cubic Al3Sc (Pm-3m, cubic), L12 phase, uniaxially strained perpendicular to the (110) planes, in-plane lattice constrained | r2SCAN meta-GGA | lowest vibrational frequency of a small supercell strained 18% in tension (rigid translations removed, imaginary shown as negative): 1.21 THz | lowest vibrational frequency of a small supercell strained 21% in tension (rigid translations removed, imaginary shown as negative): 0.70 THz
rhombohedral Sb2Te3 (R-3m, rhombohedral), tetradymite structure, tensile strain along [2-1-10], remaining stress components zero | r2SCAN+rVV10 (remark: past the first instability in r2SCAN+rVV10) | lowest vibrational frequency of a small supercell strained 7.5% in tension (rigid translations removed, imaginary shown as negative): -1.40 THz | lowest vibrational frequency of a small supercell strained 10% in tension (rigid translations removed, imaginary shown as negative): -1.85 THz | lowest vibrational frequency of a small supercell strained 13.8% in tension (rigid translations removed, imaginary shown as negative): -2.41 THz | lowest vibrational frequency of a small supercell strained 22.5% in tension (rigid translations removed, imaginary shown as negative): -2.72 THz
tetragonal TaAl3 (I4/mmm, tetragonal), D0_22, uniaxial-strain loading perpendicular to (001), no lateral relaxation | r2SCAN meta-GGA | lowest vibrational frequency of a small supercell strained 12% in tension (rigid translations removed, imaginary shown as negative): 1.88 THz | lowest vibrational frequency of a small supercell strained 15% in tension (rigid translations removed, imaginary shown as negative): 0.70 THz
hexagonal Co (P63/mmc, hexagonal), [2-1-13] tensile deformation with full transverse and shear relaxation | GGA-PBEsol | lowest vibrational frequency of a small supercell strained 7.5% in tension (rigid translations removed, imaginary shown as negative): 1.92 THz
hexagonal VSi2 (P6222, hexagonal), C40-type, sheared along [-12-1-3] on the (11-21) plane, remaining stresses relaxed to zero | r2SCAN meta-GGA | lowest q = 0 optic-mode frequency at shear strain γ = 21% (negative for an unstable mode): 3.56 THz
NbAl3 (I4/mmm), D022 structure, in tension along [100], other stresses relaxed | r2SCAN meta-GGA | lowest vibrational frequency of a small supercell strained 10% in tension (rigid translations removed, imaginary shown as negative): 3.04 THz | lowest vibrational frequency of a small supercell strained 12.5% in tension (rigid translations removed, imaginary shown as negative): 2.41 THz